First-principles data

formula; symmetry; system; theory; remark; result
monoclinic Rh2AgAuP4O16; C2/m, monoclinic; -; HSE06; -; maximum local spin moment 0.590 μB
CuNb2Se6; -; Sb substituting for Se (SbSe) (site 2 of 3) in a sheet, site fraction 1/18; mBEEF; -; N(E) within ~0.4 eV of E_F 0.370 states/eV per atom
monoclinic Zr2TaSnSe8; Pm, monoclinic; sheet, 1 layer thick; r²SCAN+D3(BJ); -; cleaving energy 0.4 J/m2
tetragonal Ti4BTe2; I4/m, tetragonal; neutral antisite Ti on the Te sublattice (TiTe), 28-atom supercell, referenced to the pure elements; r²SCAN+SOC; doubtful: it includes the strain energy of another functional's geometry; defect formation enthalpy ΔH_f 2.8 eV
Hf4N3; R3m; -; PBEsol; doubtful: the average over energy may be far from the value at the Fermi level itself, and can even change the other way; N(E) within ~0.4 eV of E_F 0.426 states/eV per atom
tetragonal ordered Ni2Ge0.5Si0.5; P4mm, tetragonal; neutral vacancy on the Si sublattice (VSi), 24-site supercell; r2SCAN; -; "average outward displacement of the defect's nearest neighbors 0.041 Å; greatest distance moved by any host atom 0.158 Å"
tetragonal Ca3Y (101) surface; P4/nmm, tetragonal; thickness t = 11.1 Å; WC; -; workfunction 1.6 eV
cubic ZrPtPdIn (110) surface; F-43m, cubic; thickness t = 4.6 Å; HSE12+SOC; doubtful: it includes the strain energy of another functional's geometry; surface energy σ 1.4 J/m2
Rb2NaIrBr6; P-3m1; (10-10) surface, 6.4 Å film; PBEsol; -; calculated direct band gap 1.819 eV
trigonal Ta3Nb4CN6; P3m1, trigonal; As substituting for N (AsN) (site 1 of 6), dopant: As, 16.7%; LDA; -; N(E) within ~0.4 eV of E_F 0.297 states/eV per atom
orthorhombic TaNbMoAl9; Fmm2, orthorhombic; neutral vacancy on the Al sublattice (VAl) (next to 8 Al, 2 Mo and 2 Ta), 36-atom supercell, referenced to the pure elements; r2SCAN; -; defect formation enthalpy ΔH_f 1.4 eV
orthorhombic Cu2GeSe3; -; Si substituting for Se (SiSe) (next to 2 Cu and 2 Ge), site fraction 1/15; PBEsol; doubtful: it relaxed to a cell whose proportions differ from the given one's by over 8%; substitution energy 1.0 eV